[PBEsol] NpSi3 (space group P4/mmm), Ta_Np, 1 of 8 replaced: ΔE_sub = 1.7 eV
[PBEsol] Pb4SSe2Te (space group C2/m): frequency of the lowest Γ-point optical mode (negative values denote imaginary frequencies) = 33.13 cm^-1
[r2SCAN] Nb4WGe3 (space group I4/mcm), (1 0 1) face, 11.4-Å-thick slab: E_surf = 2.0 J/m²
[vdW-DF3-opt2] Na2CdSiSe4 (space group I-42m) (remark: doubtful: it includes the strain energy of another functional's geometry): ΔHf = -0.8 eV/atom
[WC] PbTi2O5 (space group Pmmn), (1 0 0) face, 9.3-Å-thick slab: ionization potential = 5.3 eV
[PBEsol] AuRhO2 (space group P63/mmc): me* = 0.54 m₀
[PBEsol] CaCuAs (space group P-6m2), (11-20) face, 6.1-Å-thick slab: density of states within about 0.2 eV of the Fermi energy = 0.183 states/eV per atom
[HSE06] HfMn4As2 (space group P42/mnm), (001) surface, 9.4 Å film: calculated E_gap = 0.0 eV
[HSE06] B4P3N (space group Imm2) (remark: doubtful: it includes the strain energy of another functional's geometry): ΔHf = -0.2 eV/atom
[MS-PBEl] TiV2C2 (space group Immm), (0 1 0) face, 8.0-Å-thick slab: density of states within about 0.2 eV of the Fermi energy = 0.537 states/eV per atom
[MS0] U2CoPtSn (space group Pmc21) (remark: doubtful): ΔHf = -0.2 eV/atom
[HSE12] Sc4GeS3, (100)-oriented film, roughly 8 angstroms thick: calculated E_gap = 0.0 eV
[PBEsol] SrMn2Si2 (space group Fmmm): magnetization M = 0.7 Bohr magnetons per atom
[r2SCAN] KAg2VO4 (space group I-42m), (1 0 0) face, 8.7-Å-thick slab: calculated Eg^dir = 1.396 eV
[r²SCAN+SOC] Ti13Mo13Si2C24 (space group R3), closely spaced dopants (remark: doubtful: the cells may differ in a second way, such as a distortion that only some of them made, so their differences needn't come from the stated change): density of states within about 0.4 eV of the Fermi energy = 0.116 states/eV per atom
[PBEsol] Ti2Ru3Sb2 (space group R3m): calculated E_gap = 0.3 eV